Within DFT-r2SCAN, a Si dangling bond (three C back bonds) near the interface of SiO2 with the polar faces of 4H-SiC (0.8 Å into the 4H-SiC from interface 1, the Si face, (0001), of 4H-SiC against SiO2, total charge +1, reaction: Si-H + H in a bond of the channel → bare Si + H2) (remark: one path at one site in one model; the H2 is bound to the site; the same calculation in HSE06 missed its lab check) is found to have an energy of the initial state relative to the neutral dangling bond alone, H2 in the gas and a hole at the valence edge of 4H-SiC of -0.57 eV, an energy of the transition state relative to the neutral dangling bond alone, H2 in the gas and a hole at the valence edge of 4H-SiC of -0.06 eV and an energy of the final state relative to the neutral dangling bond alone, H2 in the gas and a hole at the valence edge of 4H-SiC of -0.95 eV.